{"compound": "Hf2TiRu3Fe3Pb3", "space_group": "Imm2, No. 44", "method": "r2SCAN meta-GGA", "density ρ [g cm⁻³]": 13.04, "mean NN distance [Å]": 2.718, "lattice parameter along the a axis [Å]": 4.481, "lattice parameter b [Å]": 13.44, "lattice constant c [Å]": 6.336, "average distance from the Pb site to its first coordination shell [Å]": 2.886}